Computed values

1. RhCoMo6 (#200): BLYP (remark: doubtful: it includes the strain energy of another functional's geometry) alloy formation enthalpy from the Pm-3n parent compounds Mo3Rh and Mo3Co 4.279 meV/atom